Calculations on SrYAgSe3 (Cmcm) with r²SCAN+rVV10 yield a hydrostatic pressure coefficient of the energy gap of -30.1 meV/GPa, a theoretical band gap volume deformation potential of 1.55 eV, a theoretical a$_V$ (lowest direct gap) of 0.55 eV and a K of 51.7 GPa.
Calculations on Ga7BN8 (Cm) with r2SCAN meta-GGA yield a hydrostatic pressure coefficient of the energy gap of 27.7 meV/GPa, a theoretical band gap volume deformation potential of -5.80 eV and a K of 209 GPa.
With r²SCAN+U, we obtain for CrGeVO6 (P42nm) a hydrostatic pressure coefficient of the energy gap of -9.8 meV/GPa, a theoretical band gap volume deformation potential of 2.25 eV, a theoretical a$_V$ (lowest direct gap) of 2.25 eV, a d(log moment)/d(log volume) of 0.29 and a K of 229 GPa.
Calculations on PdGeTe3 (C2/m) with r²SCAN+rVV10 yield a hydrostatic pressure coefficient of the energy gap of -148 meV/GPa, a theoretical band gap volume deformation potential of 3.10 eV, a theoretical a$_V$ (lowest direct gap) of 2.73 eV and a K of 21.0 GPa.
Calculations on CaAgSeF (No. 129) with r2SCAN meta-GGA yield a hydrostatic pressure coefficient of the energy gap of 43.2 meV/GPa, a theoretical band gap volume deformation potential of -2.85 eV, a theoretical a$_V$ (lowest direct gap) of -2.85 eV and a K of 65.8 GPa.
With r²SCAN+rVV10, we obtain for bobierrite (Mg$_3$(PO$_4$)$_2$·8H$_2$O) a hydrostatic pressure coefficient of the energy gap of 107 meV/GPa, a theoretical band gap volume deformation potential of -5.54 eV, a theoretical a$_V$ (lowest direct gap) of -5.54 eV and a K of 51.7 GPa.
Calculations on Rb2MoO4 (Pnma) with r2SCAN meta-GGA yield a hydrostatic pressure coefficient of the energy gap of 11.9 meV/GPa, a theoretical band gap volume deformation potential of -0.26 eV, a theoretical a$_V$ (lowest direct gap) of -0.26 eV and a K of 21.7 GPa.
With r2SCAN meta-GGA, we obtain for MgCd2S3 (Imm2) a hydrostatic pressure coefficient of the energy gap of 50.2 meV/GPa, a theoretical band gap volume deformation potential of -3.02 eV, a theoretical a$_V$ (lowest direct gap) of -3.02 eV and a K of 60.2 GPa.